Simulation summary

Task: estimate the SevenNet-l3i5+D3(BJ) (machine-learned potential) result for C$_{46}$H$_{26}$Br$_{6}$N$_{8}$O$_{12}$ (No. 2).
Answer: wavenumber of the lowest-lying optical phonon at the Brillouin zone centre (negative if imaginary) 11.84 cm⁻¹